Calculated properties

Calculations on Sc7P3 in P63mc with rev-vdW-DF2 yield a minimum P-Sc distance of 2.620 Å and a nearest-neighbour Sc-Sc distance of 2.985 Å.